Simulation summary

Formula, System, Theory, Remark, Result
"Si(100)-(2×1), with one H on each dimer atom", "etch step H2O2(g) → H2O (near the surface, with no covalent bond to it) + O (on the site's own Si and its neighbour Si), with the surface's Si-Si (the named bond) parted (the first reaction of H2O2 near the Si-Si dimer bond of (*Si)2(*SiH)Si(OH)), 1.18 nm² cell", transition-state theory on ωB97M-V//r2SCAN+rVV10 with a CCSD(T) cluster correction, r2SCAN+rVV10 missed its lab check on barriers; another bond may react more easily, "log10 of the rate of crossing the barrier in s⁻¹ (from the gas at 1 Torr, per free site, 25 °C) -8.9; log10 of the rate of crossing the barrier in s⁻¹ (from the gas at 1 Torr, per free site, 250 °C) -4.4; log10 of the rate of crossing the barrier in s⁻¹ (from the gas at 1 Torr, per free site, 600 °C) -1.9; log10 of the rate constant of crossing the barrier in s⁻¹ (from the adsorbed state, 25 °C) -4.5; log10 of the rate constant of crossing the barrier in s⁻¹ (from the adsorbed state, 250 °C) 2.5; log10 of the rate constant of crossing the barrier in s⁻¹ (from the adsorbed state, 600 °C) 6.2"
amorphous In-Ga-Zn oxide (In:Ga:Zn = 4:1:1), "Zn atom (bonded to 4 O; 3.62 Å from the defect) at an O vacancy (charge 0; the missing O was bonded to 2 In and 2 Ga; nearest metals Ga at 1.5 Å, Ga at 1.7 Å, In at 2.3 Å, In at 2.4 Å and Ga at 3.4 Å)", LAK on r2SCAN geometries, "such values missed their lab check; a learned potential made the glass; the structure isn't a minimum in HSE06; the sign means little, as η is near 1", quadrupole coupling C_Q of ⁶⁷Zn -24.8 MHz
interstitial O in amorphous In-Ga-Zn oxide (In:Ga:Zn = 1:3:6), "at a site where it rests at charge 0 as a peroxide ion, with O bonded to Zn at 2.04 Å, In at 2.27 Å, Zn at 2.34 Å, and O bonded to Zn at 1.99 Å, Zn at 2.12 Å, Fermi level at the conduction band minimum, against ½O2", DD-PBE0, "a learned potential made the glass; not checked against measurements, and a related check on crystals missed; one site in one model", formation energy (charge 0) 0.98 eV; formation energy (charge -2) -2.07 eV
amorphous 1:3:2 indium-gallium-zinc oxide, "O atom (bonded to 1 In, 1 Ga and 2 Zn; 2.96 Å from the defect) at an O vacancy holding two H (charge +2; as one H on metal and a hydroxyl; the missing O was bonded to 2 Ga and 1 Zn; nearest metals Ga at 1.7 Å, Zn at 1.9 Å, Ga at 2.5 Å, Ga at 3.1 Å and In at 3.5 Å)", r²SCAN, "not checked against measurements; a learned potential made the glass; without the cell's charged background, about 0.2 eV higher per unit of positive charge; with the core hole its sign may differ", initial-state O 1s binding-energy shift (relative to its element's mean in the defect-free film) 0.58 eV; initial-state O 1s binding-energy shift (relative to the same atom without the defect) -0.02 eV
gas-phase dissociation BCl(OtBu) → BCl + OtBu, -, PBE0-D3(BJ)//ωB97X-D3(BJ), not checked against measurements, bond dissociation energy at 0 K 4.39 eV
nitrided SiO₂ film on the polar 4H-SiC surfaces, Si atom (bonded to 2 N at 1.79 to 1.82 Å and 2 C at 1.89 to 1.91 Å; 1.4 Å into the 4H-SiC from the interface at the C face (000-1) of 4H-SiC) in a stack, HSE06 ΔSCF, atoms' shifts narrowly missed their lab check; one small model of the interface; the frozen core made Si's shifts 12% too large in test molecules, core-level Si 2p binding-energy shift (relative to the mean line inside the 4H-SiC) 1.16 eV
"Ru(0001)-mediated conversion of Ru(cyclo[CCHCHCHCHCH])(1,3-CHD)* to Ru(1,3-CHD)* and cyclo[CCHCHCHCHCH]*", "chd: 1,3-cyclohexadiene", harmonic transition-state theory on RPBE//rev-vdW-DF2, -, "log10 of the forward rate constant in s⁻¹ (200 °C) 8.3; log10 of the forward rate constant in s⁻¹ (300 °C) 9.2; log10 of the forward rate constant in s⁻¹ (400 °C) 9.8; log10 of the backward rate constant in s⁻¹ (300 °C, per site at unit coverages) 9.8"
α-quartz SiO₂, "fluorine interstitial (Fᵢ), C1-symmetric defect with net charge -1", PBEsol at r2SCAN's lattice, -, bond length F-Si (at the defect) 1.716 Å